Relaxed structures from a DFT study of an O vacancy near the interface of orthorhombic HfO2(100) on amorphous Al2O3

They can include metastable forms and reference structures, such as a clean host or a free molecule. Learned potentials proposed many of the starting structures, and made any amorphous part.

A reaction's end (Al54H2Hf50O180), relaxed in r2SCAN:
286
Lattice="11.2608 0 0 0.0512 11.2991 0 0 0 24.4026" pbc="T T T"
O 6.172 1.584 0.107
O 7.083 3.959 0.067
O 3.612 8.156 0.108
O 7.462 8.682 0.112
O 4.498 10.725 0.091
O 1.39 3.407 0.168
O 4.659 4.463 0.234
O 8.584 6.107 0.161
O 10.045 10.048 0.368
O 8.907 2.171 0.463
O 11.082 6.46 0.529
O 1.818 10.959 0.533
Hf 6.401 11.062 0.953
Hf 1.904 1.667 1.134
Hf 8.825 4.254 1.148
Hf 4.133 6.375 1.053
Hf 11.06 8.332 1.221
Hf 1.072 5.072 1.42
Hf 9.84 0.628 1.546
Hf 5.523 3.036 1.466
Hf 7.524 7.208 1.503
Hf 3.253 9.7 1.465
O 3.765 1.801 1.826
O 8.151 10.901 1.966
O 10.606 4.011 2.053
O 1.551 8.549 2.055
O 5.915 6.146 2.209
O 9.43 7.915 2.41
O 0.436 1.153 2.487
O 2.81 5.632 2.518
O 5.098 10.185 2.466
O 7.308 3.409 2.553
O 6.053 1.21 2.688
O 3.874 7.969 2.71
O 1.636 3.388 2.768
O 8.353 5.658 2.778
O 10.563 10.242 2.826
O 0.403 6.359 3.121
O 7.103 8.515 3.123
O 2.666 10.88 3.146
O 9.375 1.761 3.209
O 4.885 3.927 3.231
Hf 4.343 0.651 3.717
Hf 8.793 9.653 3.7
Hf 11.112 2.9 3.763
Hf 6.591 5.12 3.847
Hf 2.129 7.411 3.768
Hf 7.536 1.845 4.074
Hf 3.07 4.083 4.108
Hf 9.855 6.369 4.074
Hf 5.331 8.636 4.086
Hf 0.82 10.872 4.096
O 3.162 2.012 4.637
O 9.959 4.325 4.642
O 0.954 8.831 4.626
O 7.685 11.08 4.625
O 5.443 6.583 4.678
O 0.159 1.31 5.116
O 2.41 5.831 5.109
O 9.186 8.11 5.079
O 4.681 10.38 5.117
O 6.905 3.547 5.171
O 5.756 1.32 5.342
O 3.562 8.089 5.335
O 1.291 3.57 5.377
O 8.069 5.834 5.361
O 10.325 10.361 5.38
O 8.806 2.047 5.812
O 4.302 4.284 5.844
O 11.063 6.569 5.821
O 6.579 8.846 5.824
O 2.067 11.056 5.874
Hf 1.923 1.823 6.385
Hf 8.721 4.093 6.385
Hf 4.231 6.351 6.38
Hf 10.984 8.643 6.376
Hf 6.473 10.907 6.407
Hf 9.955 0.635 6.714
Hf 5.481 2.869 6.743
Hf 0.983 5.169 6.705
Hf 7.75 7.437 6.7
Hf 3.276 9.644 6.703
O 6.076 6.266 7.223
O 1.555 8.457 7.216
O 10.548 4.012 7.286
O 8.303 10.785 7.278
O 3.707 1.712 7.363
O 0.465 1.169 7.721
O 7.239 3.446 7.713
O 2.747 5.688 7.684
O 9.535 7.95 7.736
O 5.066 10.195 7.815
O 6.107 1.18 7.971
O 1.661 3.417 8.014
O 8.441 5.673 7.97
O 3.961 7.913 7.957
O 10.684 10.206 7.98
O 9.376 1.807 8.444
O 4.908 4.073 8.443
O 0.426 6.261 8.483
O 7.184 8.499 8.47
O 2.727 10.464 8.527
Hf 11.094 2.88 8.988
Hf 6.596 5.202 8.962
Hf 2.156 7.428 8.952
Hf 8.909 9.708 9.013
Hf 4.119 0.583 9.063
Hf 7.537 1.874 9.336
Hf 3.128 4.095 9.334
Hf 9.881 6.37 9.309
Hf 5.378 8.635 9.382
Hf 0.926 10.881 9.369
O 5.416 6.603 9.869
O 0.92 8.73 9.924
O 7.786 11.136 9.909
O 10.068 4.371 10.009
O 3.647 2.259 10.22
O 2.508 5.808 10.202
O 7.001 3.643 10.253
O 0.019 1.283 10.35
O 9.269 8.11 10.366
O 8.039 5.894 10.508
O 1.343 3.508 10.609
O 3.507 8.128 10.636
O 4.698 10.391 10.613
O 10.327 10.381 10.619
O 5.898 1.343 10.665
O 6.76 8.924 11.022
O 8.792 2.09 11.143
Hf 1.931 1.593 11.277
O 4.427 4.412 11.3
O 10.994 6.605 11.252
O 1.948 10.79 11.353
Hf 8.529 4.133 11.615
Hf 4.046 6.349 11.617
Hf 11.027 8.693 11.578
Hf 6.601 10.9 11.614
Hf 7.824 7.376 11.811
Hf 0.721 4.988 11.867
Hf 10.032 0.746 12.003
Hf 5.173 2.682 12.07
Hf 3.373 9.581 12.118
O 5.904 6.989 12.413
O 8.426 10.761 12.617
O 3.362 1.857 12.727
O 10.328 4.095 12.66
O 2.254 5.943 12.662
O 0.432 1.634 12.847
O 1.384 8.527 12.846
O 7.017 3.37 12.894
O 6.015 0.884 13.14
O 8.211 5.762 13.083
O 9.362 8.162 13.162
O 10.883 10.312 13.264
O 3.692 7.675 13.4
O 5.302 9.66 13.391
O 9.402 1.905 13.844
O 1.314 3.881 13.821
Al 10.927 2.914 13.903
Al 5.382 7.716 13.944
O 2.874 10.383 13.937
Al 1.999 7.119 14.036
Al 9.243 9.877 13.96
Al 2.79 2.812 14.098
O 4.315 3.7 14.106
Al 7.85 2.614 14.24
Al 1.186 9.869 14.217
H 7.377 7.931 14.284
H 7.137 8.634 14.424
O 0.217 6.35 14.467
Al 6.38 0.171 14.699
Al 7.57 5.554 14.711
Al 10.011 7.307 14.707
O 5.829 5.993 14.752
Al 4.202 9.889 15.047
O 7.866 10.371 15.114
Al 4.372 5.052 15.169
O 2.691 5.769 15.306
O 1.61 8.376 15.316
O 7.029 1.635 15.388
O 8.054 3.999 15.366
Al 0.927 4.913 15.369
O 10.111 8.969 15.419
O 2.183 2.161 15.524
O 10.752 3.792 15.561
O 5.184 8.38 15.565
O 0.775 10.928 15.648
O 8.726 6.568 15.663
O 5.118 11.217 15.813
Al 1.599 0.933 16.513
Al 9.326 3.854 16.639
O 3.23 9.911 16.559
Al 11.033 9.885 16.633
O 4.365 4.795 16.927
Al 8.19 10.169 16.872
Al 2.241 8.584 16.962
Al 7.28 1.881 17.08
Al 6.023 8.036 17.083
O 1.136 5.184 17.199
O 9.019 2.222 17.294
O 7.772 8.526 17.294
O 6.576 6.348 17.431
O 9.766 10.77 17.42
Al 2.881 5.604 17.477
Al 4.338 10.98 17.488
Al 8.489 6.801 17.626
O 7.25 0.192 17.666
O 2.789 0.7 17.82
O 0.411 1.325 17.778
O 6.397 3.13 17.769
O 3.118 7.32 17.765
Al 5.864 4.746 17.879
O 8.989 5.019 17.929
O 0.779 9.133 17.859
O 5.309 9.373 17.954
O 10.266 7.142 18.194
Al 10.005 1.09 18.292
Al 0.17 5.823 18.542
O 5.05 0.323 18.983
Al 1.627 1.091 19.154
O 3.101 5.315 19.295
Al 0.037 8.288 19.296
Al 6.869 0.096 19.392
O 1.196 6.946 19.455
O 5.817 4.857 19.644
Al 4.989 9.171 19.639
O 1.671 2.844 19.726
O 7.95 6.748 19.688
O 10.162 2.141 19.781
O 10.799 4.745 19.779
Al 3.042 7.196 19.751
O 4.984 7.426 19.844
O 8.806 0.197 19.869
O 3.212 9.152 19.851
Al 9.001 5.116 19.951
O 0.526 11.141 19.974
O 9.773 8.86 20.12
Al 3.048 3.861 20.24
O 6.806 1.596 20.338
O 4.433 2.808 20.343
O 8.066 3.695 20.302
Al 6.278 6.38 20.307
O 6.419 9.991 20.338
Al 4.419 1.062 20.432
Al 0.092 3.216 20.406
O 2.744 0.539 20.483
Al 6.242 3.335 20.507
Al 8.575 1.987 20.611
Al 10.217 10.539 20.642
Al 2.039 10.2 20.734
O 0.811 8.893 20.959
Al 8.858 7.663 21.132
O 9.263 5.967 21.568
O 3.019 7.148 21.784
O 2.528 4.284 21.93
O 4.979 0.3 21.951
O 6.381 6.211 22.049
O 7.704 8.681 22.027
O 0.23 2.767 22.112
Al 6.306 10.275 22.091
O 6.213 3.473 22.301
O 8.72 2.046 22.374
O 0.46 6.315 22.433
Al 0.274 8.072 22.402
O 2.752 10.077 22.413
O 10.242 10.551 22.389
O 5.262 8.867 22.502
Al 2.124 5.881 22.638
Al 3.565 8.529 22.787
Al 1.8 2.982 22.91
O 9.824 7.967 22.887
Al 3.634 0.145 23.108
Al 6.543 7.748 23.081
Al 10.011 5.987 23.29
O 2.733 1.606 23.4
Al 7.304 2.462 23.425
Al 10.153 2.471 23.395
Al 6.015 4.949 23.395
Al 8.808 9.559 23.393
O 7.411 10.856 23.372
O 9.989 4.215 23.77
O 0.819 8.909 23.815
Al 0.265 10.655 23.795
O 11.111 1.113 24.218
O 5.876 6.659 24.299
O 2.416 5.834 24.362

A reaction's end (Al54H2Hf50O180), relaxed in r2SCAN:
286
Lattice="11.2608 0 0 0.0512 11.2991 0 0 0 24.4026" pbc="T T T"
O 6.158 1.59 0.094
O 7.073 3.956 0.055
O 3.605 8.158 0.112
O 7.481 8.672 0.11
O 4.483 10.739 0.091
O 1.378 3.405 0.164
O 4.654 4.469 0.228
O 8.578 6.101 0.156
O 10.044 10.054 0.372
O 8.913 2.175 0.482
O 11.074 6.458 0.531
O 1.8 10.959 0.544
Hf 6.388 11.065 0.94
Hf 1.886 1.663 1.131
Hf 8.816 4.246 1.14
Hf 4.118 6.374 1.052
Hf 11.047 8.331 1.215
Hf 1.058 5.066 1.42
Hf 9.826 0.625 1.548
Hf 5.504 3.035 1.46
Hf 7.507 7.195 1.497
Hf 3.234 9.702 1.458
O 3.75 1.8 1.82
O 8.136 10.893 1.964
O 10.588 4.015 2.066
O 1.528 8.55 2.068
O 5.891 6.139 2.214
O 9.414 7.903 2.406
O 0.419 1.146 2.492
O 2.795 5.624 2.523
O 5.078 10.177 2.459
O 7.286 3.404 2.554
O 6.037 1.202 2.679
O 3.847 7.961 2.711
O 1.617 3.382 2.769
O 8.33 5.648 2.775
O 10.539 10.229 2.837
O 0.386 6.347 3.129
O 7.074 8.504 3.11
O 2.645 10.873 3.145
O 9.358 1.754 3.219
O 4.865 3.915 3.235
Hf 4.323 0.642 3.707
Hf 8.767 9.626 3.683
Hf 11.096 2.887 3.769
Hf 6.563 5.111 3.846
Hf 2.104 7.403 3.772
Hf 7.514 1.838 4.067
Hf 3.048 4.073 4.109
Hf 9.835 6.345 4.066
Hf 5.296 8.625 4.075
Hf 0.797 10.859 4.096
O 3.142 2.003 4.623
O 0.925 8.811 4.646
O 7.675 11.062 4.616
O 9.943 4.311 4.658
O 5.4 6.571 4.686
O 0.13 1.293 5.119
O 2.382 5.819 5.122
O 9.159 8.085 5.074
O 4.652 10.368 5.105
O 6.886 3.536 5.177
O 5.757 1.3 5.335
O 3.518 8.099 5.349
O 1.282 3.543 5.386
O 8.035 5.811 5.352
O 10.305 10.338 5.405
O 8.771 2.026 5.826
O 11.04 6.551 5.825
O 6.562 8.824 5.792
O 2.046 11.048 5.848
O 4.287 4.278 5.852
Hf 1.929 1.79 6.393
Hf 8.679 4.078 6.393
Hf 4.181 6.345 6.381
Hf 10.938 8.608 6.376
Hf 6.466 10.865 6.358
Hf 9.921 0.623 6.711
Hf 5.451 2.86 6.733
Hf 0.932 5.127 6.716
Hf 7.713 7.401 6.691
Hf 3.226 9.665 6.727
O 6.025 6.241 7.242
O 3.753 1.685 7.286
O 10.505 3.955 7.285
O 1.491 8.553 7.293
O 8.265 10.768 7.285
O 0.451 1.109 7.723
O 2.707 5.635 7.701
O 7.224 3.404 7.757
O 9.482 7.93 7.752
O 5.027 10.158 7.772
O 3.844 7.904 7.946
O 6.129 1.124 7.984
O 1.583 3.371 8.024
O 8.402 5.653 7.962
O 10.59 10.161 8.009
O 7.134 8.489 8.406
O 9.352 1.745 8.474
O 4.88 3.952 8.482
O 0.355 6.261 8.462
O 2.688 10.731 8.517
Hf 4.401 0.558 9.041
Hf 11.029 2.872 9.015
Hf 6.578 5.158 8.993
Hf 2.087 7.351 8.975
Hf 8.792 9.68 9.038
Hf 3.075 3.995 9.335
Hf 9.795 6.415 9.346
Hf 5.323 8.541 9.344
Hf 0.813 10.767 9.275
Hf 7.531 1.849 9.41
O 5.268 6.474 9.803
O 3.175 1.946 9.883
O 0.897 8.744 9.917
O 10.029 4.399 9.978
O 7.693 11.098 9.981
O 2.39 5.714 10.22
O 0.179 1.216 10.27
O 6.96 3.611 10.337
O 9.227 8.147 10.438
O 7.981 5.935 10.518
O 4.711 10.301 10.497
O 5.712 1.365 10.624
O 3.459 8.029 10.638
O 10.32 10.406 10.634
O 1.286 3.461 10.676
O 6.659 8.751 10.862
O 8.885 2.127 11.082
O 4.291 4.209 11.223
O 11.01 6.627 11.214
O 2.037 10.873 11.189
Hf 1.899 1.566 11.455
Hf 8.566 4.218 11.602
Hf 4.031 6.24 11.59
Hf 10.987 8.705 11.616
Hf 0.764 5.036 11.84
Hf 6.604 10.623 11.767
Hf 10.036 0.783 12.015
Hf 7.765 7.458 12.058
Hf 3.365 9.526 12.076
Hf 5.335 2.677 12.158
O 5.832 6.796 12.346
O 10.39 4.109 12.618
O 8.527 10.965 12.623
O 3.405 1.913 12.707
O 2.29 5.943 12.69
O 1.423 8.554 12.803
O 0.464 1.654 12.901
O 7.095 3.361 12.913
H 7.386 9.175 12.915
O 6.071 0.851 13.141
O 8.297 5.687 13.069
O 9.528 8.156 13.213
O 5.145 9.727 13.158
O 10.905 10.33 13.268
O 3.752 7.667 13.446
O 1.36 3.888 13.845
O 9.447 1.99 13.874
Al 10.952 2.992 13.917
Al 5.51 7.571 13.942
Al 9.198 9.885 13.935
O 2.852 10.427 13.87
Al 2.059 7.14 14.042
H 7.279 7.606 14.026
Al 2.855 2.862 14.102
O 4.389 3.717 14.093
Al 1.196 9.894 14.214
Al 7.938 2.752 14.312
O 0.288 6.38 14.482
Al 7.628 5.766 14.713
Al 6.475 0.299 14.756
O 5.83 5.943 14.81
Al 10.122 7.384 14.787
Al 4.258 9.912 14.919
O 7.93 10.492 15.13
Al 4.401 5.027 15.213
O 2.732 5.761 15.331
O 1.604 8.404 15.301
O 7.039 1.787 15.42
O 8.073 4.158 15.381
Al 0.977 4.952 15.389
O 5.366 8.492 15.439
O 2.328 2.183 15.54
O 10.121 9.059 15.474
O 10.783 3.865 15.565
O 0.827 10.975 15.649
O 8.87 6.603 15.74
O 5.153 11.247 15.748
Al 1.687 0.96 16.49
O 3.306 9.884 16.459
Al 9.344 3.994 16.625
Al 11.087 9.956 16.656
Al 2.281 8.606 16.938
Al 8.283 10.238 16.864
O 4.4 4.798 16.968
Al 6.132 8.114 16.986
Al 7.329 1.956 17.122
O 9.072 2.327 17.234
O 1.167 5.2 17.225
O 7.858 8.603 17.311
O 6.629 6.424 17.404
Al 4.388 10.958 17.428
Al 2.914 5.616 17.502
O 9.843 10.873 17.46
O 7.326 0.256 17.674
O 0.513 1.429 17.742
Al 8.546 6.865 17.661
O 2.824 0.634 17.808
O 6.454 3.193 17.832
O 3.13 7.335 17.759
Al 5.926 4.819 17.877
O 0.828 9.162 17.858
O 5.34 9.368 17.904
O 8.992 5.069 17.979
Al 10.109 1.231 18.172
O 10.32 7.162 18.225
Al 0.213 5.835 18.581
O 5.088 0.314 18.936
Al 1.688 1.092 19.147
O 3.118 5.33 19.315
Al 0.085 8.315 19.308
Al 6.906 0.088 19.399
O 1.23 6.963 19.486
O 5.859 4.915 19.642
Al 4.995 9.183 19.589
O 1.685 2.838 19.74
O 7.968 6.797 19.695
O 10.151 2.099 19.751
O 10.818 4.726 19.783
Al 3.066 7.212 19.765
O 3.224 9.169 19.827
O 4.986 7.449 19.859
O 8.726 0.157 20.026
Al 9.014 5.121 19.954
O 0.56 11.166 19.965
O 9.815 8.88 20.126
Al 3.055 3.869 20.248
O 6.772 1.615 20.319
O 4.449 2.83 20.308
O 8.094 3.684 20.307
Al 6.299 6.431 20.321
O 6.403 9.983 20.323
Al 4.492 1.077 20.4
Al 0.087 3.183 20.395
O 2.806 0.548 20.471
Al 6.257 3.368 20.465
Al 8.558 1.953 20.619
Al 10.229 10.572 20.643
Al 2.072 10.221 20.73
O 0.847 8.916 20.969
Al 8.88 7.688 21.127
O 9.276 5.981 21.562
O 3.037 7.155 21.797
O 5.015 0.314 21.945
O 2.523 4.285 21.937
O 7.717 8.704 22.023
O 0.214 2.749 22.105
O 6.404 6.234 22.059
Al 6.33 10.268 22.077
O 6.201 3.501 22.274
O 8.701 2.051 22.385
O 0.466 6.332 22.434
Al 0.284 8.091 22.401
O 2.776 10.089 22.41
O 10.278 10.558 22.395
O 5.281 8.879 22.53
Al 2.127 5.889 22.639
Al 3.583 8.54 22.791
Al 1.787 2.978 22.905
O 9.832 7.978 22.89
Al 3.659 0.165 23.084
Al 6.561 7.76 23.093
Al 10.016 5.991 23.286
O 2.725 1.603 23.396
Al 7.264 2.475 23.392
Al 10.14 2.468 23.401
Al 6.013 4.964 23.388
Al 8.818 9.569 23.393
O 7.414 10.856 23.384
O 9.991 4.216 23.77
O 0.825 8.912 23.826
Al 0.27 10.66 23.8
O 11.108 1.119 24.228
O 5.872 6.668 24.307
O 2.406 5.833 24.367

A reaction's end (Al54H2Hf50O180), relaxed in r2SCAN:
286
Lattice="11.2608 0 0 0.0512 11.2991 0 0 0 24.4026" pbc="T T T"
O 6.172 1.584 0.106
O 7.084 3.958 0.064
O 3.612 8.156 0.108
O 7.463 8.681 0.112
O 4.499 10.725 0.091
O 1.39 3.407 0.168
O 4.659 4.463 0.233
O 8.584 6.106 0.161
O 10.045 10.048 0.368
O 8.91 2.171 0.465
O 11.082 6.46 0.529
O 1.818 10.959 0.533
Hf 6.401 11.062 0.953
Hf 1.904 1.666 1.134
Hf 8.825 4.253 1.148
Hf 4.133 6.375 1.052
Hf 11.06 8.332 1.221
Hf 1.072 5.072 1.42
Hf 9.84 0.627 1.545
Hf 5.523 3.036 1.466
Hf 7.524 7.208 1.503
Hf 3.254 9.7 1.465
O 3.765 1.801 1.826
O 8.152 10.901 1.965
O 10.606 4.012 2.053
O 1.552 8.549 2.055
O 5.915 6.145 2.208
O 9.43 7.915 2.41
O 0.436 1.153 2.486
O 2.81 5.631 2.517
O 5.098 10.185 2.466
O 7.307 3.409 2.552
O 6.053 1.21 2.687
O 3.875 7.969 2.71
O 1.636 3.388 2.768
O 8.352 5.657 2.778
O 10.564 10.24 2.826
O 0.403 6.36 3.121
O 7.103 8.515 3.122
O 2.666 10.881 3.145
O 9.376 1.761 3.209
O 4.885 3.927 3.23
Hf 4.343 0.651 3.717
Hf 8.793 9.652 3.7
Hf 11.112 2.9 3.763
Hf 6.591 5.119 3.847
Hf 2.129 7.411 3.768
Hf 7.537 1.845 4.074
Hf 3.07 4.082 4.108
Hf 9.855 6.368 4.074
Hf 5.331 8.636 4.086
Hf 0.82 10.872 4.097
O 3.163 2.012 4.637
O 9.959 4.325 4.642
O 0.955 8.832 4.626
O 7.685 11.08 4.624
O 5.443 6.583 4.677
O 0.159 1.31 5.115
O 2.41 5.83 5.108
O 9.186 8.11 5.078
O 4.681 10.38 5.116
O 6.905 3.546 5.17
O 5.757 1.32 5.342
O 3.562 8.089 5.335
O 1.291 3.569 5.377
O 8.069 5.834 5.361
O 10.325 10.361 5.381
O 8.806 2.047 5.812
O 4.303 4.284 5.844
O 11.064 6.569 5.82
O 6.58 8.846 5.824
O 2.068 11.056 5.874
Hf 1.923 1.822 6.385
Hf 8.721 4.093 6.385
Hf 4.231 6.35 6.38
Hf 10.984 8.642 6.376
Hf 6.473 10.906 6.406
Hf 9.954 0.635 6.714
Hf 5.481 2.869 6.743
Hf 0.983 5.168 6.705
Hf 7.75 7.437 6.7
Hf 3.276 9.644 6.703
O 6.076 6.266 7.224
O 1.555 8.457 7.217
O 10.548 4.012 7.286
O 8.303 10.785 7.279
O 3.707 1.712 7.363
O 0.465 1.169 7.721
O 7.238 3.446 7.712
O 2.747 5.687 7.684
O 9.535 7.95 7.736
O 5.065 10.195 7.814
O 6.106 1.18 7.972
O 1.661 3.417 8.015
O 8.441 5.673 7.97
O 3.961 7.913 7.957
O 10.683 10.206 7.98
O 9.375 1.807 8.445
O 4.908 4.073 8.443
O 0.426 6.261 8.483
O 7.184 8.499 8.471
O 2.727 10.464 8.526
Hf 11.094 2.88 8.987
Hf 6.596 5.202 8.962
Hf 2.155 7.427 8.952
Hf 8.909 9.708 9.013
Hf 4.12 0.583 9.063
Hf 7.536 1.873 9.336
Hf 3.128 4.095 9.335
Hf 9.881 6.37 9.309
Hf 5.378 8.634 9.381
Hf 0.926 10.88 9.369
O 5.415 6.603 9.869
O 0.921 8.73 9.924
O 7.785 11.135 9.91
O 10.068 4.371 10.01
O 3.647 2.258 10.22
O 2.506 5.807 10.203
O 7.001 3.642 10.253
O 0.019 1.282 10.351
O 9.269 8.11 10.366
O 8.038 5.893 10.509
O 1.343 3.507 10.609
O 3.506 8.127 10.637
O 4.698 10.391 10.612
O 10.327 10.381 10.62
O 5.898 1.342 10.666
O 6.759 8.923 11.022
O 8.792 2.09 11.143
Hf 1.931 1.592 11.278
O 4.426 4.411 11.298
O 10.993 6.605 11.252
O 1.947 10.79 11.353
Hf 8.528 4.133 11.615
Hf 4.044 6.348 11.617
Hf 11.027 8.693 11.578
Hf 6.6 10.899 11.616
Hf 7.823 7.376 11.811
Hf 0.721 4.987 11.865
Hf 10.032 0.746 12.003
Hf 5.172 2.682 12.07
Hf 3.374 9.58 12.118
O 5.902 6.987 12.412
O 8.426 10.76 12.617
O 3.361 1.857 12.728
O 10.328 4.096 12.66
O 2.253 5.943 12.663
O 0.431 1.634 12.847
O 1.383 8.526 12.847
O 7.016 3.37 12.894
O 6.015 0.884 13.142
O 8.21 5.762 13.084
O 9.362 8.162 13.162
O 10.883 10.313 13.265
O 3.691 7.674 13.401
O 5.299 9.659 13.386
O 9.4 1.907 13.844
O 1.313 3.881 13.821
Al 10.925 2.915 13.902
Al 5.381 7.714 13.943
O 2.874 10.383 13.936
Al 1.997 7.118 14.036
Al 9.244 9.877 13.961
Al 2.79 2.813 14.098
O 4.315 3.701 14.105
Al 7.85 2.616 14.241
Al 1.186 9.87 14.216
H 7.378 7.934 14.275
H 7.135 8.634 14.419
O 0.217 6.35 14.469
Al 6.382 0.175 14.701
Al 7.57 5.557 14.713
Al 10.011 7.309 14.707
O 5.829 5.995 14.752
Al 4.203 9.889 15.045
O 7.866 10.373 15.115
Al 4.372 5.052 15.169
O 2.691 5.769 15.307
O 1.608 8.377 15.317
O 7.028 1.639 15.389
O 8.053 4.001 15.368
Al 0.926 4.912 15.37
O 10.11 8.971 15.42
O 2.185 2.166 15.528
O 10.751 3.791 15.561
O 5.189 8.383 15.562
O 0.777 10.93 15.648
O 8.726 6.57 15.664
O 5.118 11.218 15.812
Al 1.599 0.935 16.512
Al 9.326 3.855 16.64
O 3.232 9.909 16.557
Al 11.034 9.887 16.633
O 4.366 4.795 16.926
Al 8.191 10.17 16.872
Al 2.241 8.584 16.962
Al 7.28 1.882 17.082
Al 6.024 8.038 17.082
O 1.135 5.184 17.199
O 9.018 2.223 17.295
O 7.774 8.527 17.296
O 6.576 6.349 17.43
O 9.767 10.771 17.42
Al 2.881 5.604 17.475
Al 4.337 10.979 17.487
Al 8.49 6.802 17.626
O 7.25 0.193 17.666
O 2.788 0.698 17.82
O 0.411 1.328 17.778
O 6.397 3.13 17.774
O 3.118 7.32 17.764
Al 5.864 4.747 17.879
O 8.989 5.019 17.929
O 0.779 9.134 17.859
O 5.309 9.373 17.953
O 10.266 7.143 18.193
Al 10.005 1.091 18.292
Al 0.17 5.823 18.542
O 5.05 0.323 18.982
Al 1.627 1.091 19.154
O 3.1 5.314 19.293
Al 0.037 8.288 19.296
Al 6.869 0.095 19.392
O 1.196 6.946 19.454
O 5.817 4.859 19.644
Al 4.989 9.171 19.638
O 1.67 2.844 19.726
O 7.951 6.748 19.688
Al 3.042 7.195 19.749
O 10.162 2.141 19.781
O 10.798 4.745 19.779
O 4.984 7.426 19.843
O 3.211 9.152 19.849
O 8.805 0.197 19.87
Al 9.001 5.116 19.952
O 0.525 11.141 19.973
O 9.773 8.86 20.119
Al 3.048 3.861 20.239
O 6.806 1.596 20.338
O 4.433 2.807 20.34
O 8.065 3.695 20.301
Al 6.278 6.381 20.307
O 6.418 9.991 20.337
Al 4.418 1.062 20.431
Al 0.091 3.216 20.407
O 2.744 0.539 20.483
Al 6.242 3.335 20.503
Al 8.574 1.986 20.611
Al 10.217 10.539 20.642
Al 2.039 10.2 20.734
O 0.811 8.894 20.959
Al 8.858 7.663 21.132
O 9.262 5.966 21.569
O 3.019 7.147 21.783
O 2.528 4.284 21.929
O 4.979 0.3 21.951
O 6.381 6.212 22.049
O 7.703 8.682 22.026
O 0.229 2.767 22.113
Al 6.307 10.274 22.09
O 6.21 3.474 22.298
O 8.718 2.046 22.375
O 0.46 6.315 22.433
Al 0.274 8.072 22.402
O 2.752 10.077 22.413
O 10.242 10.551 22.389
O 5.262 8.867 22.502
Al 2.124 5.881 22.637
Al 3.565 8.528 22.787
Al 1.799 2.982 22.91
O 9.824 7.967 22.886
Al 3.634 0.145 23.108
Al 6.543 7.748 23.081
Al 10.011 5.986 23.29
O 2.733 1.606 23.399
Al 7.299 2.463 23.42
Al 10.153 2.47 23.396
Al 6.014 4.949 23.394
Al 8.808 9.559 23.393
O 7.411 10.856 23.372
O 9.99 4.215 23.77
O 0.819 8.909 23.815
Al 0.265 10.654 23.795
O 11.112 1.113 24.218
O 5.876 6.659 24.299
O 2.417 5.834 24.361
